crystal; space group; functional; K0 [GPa]
Sn1 Ti3 Zn2; P4/mmm; HSE06; 113